DFT results

1. bare W(110) slab, reaction HfCl4 → HfCl3* + Cl* at a full inhibitor layer of FC6H4NH2 (bound by FC6H4NH2 → C6H5NF* + ½ H2; 2.7 per nm²), less one molecule per cell,, 1.48 nm² cell: optB88-vdW//r2SCAN+rVV10 (remark: not checked against measurements; from a constrained structure, not a true saddle) TS energy relative to separated reactants -2.87 eV, transition-state energy difference between the inhibited and uninhibited surfaces (inhibited − uninhibited, each at its best site) -0.43 eV
2. bare TiN(100) surface, reaction Ru(EtCp)2 → C14H17Ru* + H* (by C-H scission, on the surface's metal atoms; Ru(EtCp)2 = bis(ethylcyclopentadienyl)ruthenium) at a full inhibitor layer of p-toluidine (bound by toluidine → C7H8N* + ½ H2; 5.6 per nm²), less one molecule per cell,, 1.78 nm² cell: rev-vdW-DF2//r2SCAN+rVV10 (remark: not checked against measurements; from a constrained structure, not a true saddle) TS energy relative to separated reactants 3.70 eV, E_a from the adsorbed state 4.35 eV, transition-state energy difference between the inhibited and uninhibited surfaces (inhibited − uninhibited, each at its best site) 3.22 eV
3. bare Cu(111) slab, reaction HfCp(NMe2)3 → C11H22HfN3* + H* (by C-H scission; HfCp(NMe2)3 = (cyclopentadienyl)tris(dimethylamido)hafnium) at a full inhibitor layer of thiophene (bound by thiophene → C4H3S* + ½ H2; 4.7 per nm²), 1.48 nm² cell: rev-vdW-DF2//r2SCAN+rVV10 (remark: not checked against measurements) TS energy relative to separated reactants 1.52 eV, E_a from the adsorbed state 2.08 eV, transition-state energy difference between the inhibited and uninhibited surfaces (inhibited − uninhibited, each at its best site) 1.87 eV
4. amorphous HfO2 surface with 6.7 F atoms per nm², reaction F* + HfCl4 → Cl* + HfFCl3, 1.19 nm² cell: ωB97M-V//r2SCAN+rVV10 (remark: r2SCAN+rVV10 missed its lab check on barriers; one patch of a glass that a learned potential made; the saddle may be that of another motion; the slab has a lower form) TS energy relative to separated reactants -1.14 eV